DFT results

[HSE] Cu2SiSSe2 (No. 36), (100) surface, 11.4 Å slab: computed smallest direct gap = 2.498 eV